AgSb2 (space group P-3m1, #164) by PET-MAD-S 1.6 (machine-learned potential) => ΔEf 0.11 eV per atom
ZnZr3 (space group P-6m2, #187) by MS-PBEl => ΔEf 0.02 eV per atom
Tl2AlGaS4 (space group I-42m, #121) by vdW-DF => ΔEf -0.90 eV per atom
CGe2Si5 (space group P3m1, #156) by HSE06 hybrid DFT => ΔEf 0.33 eV per atom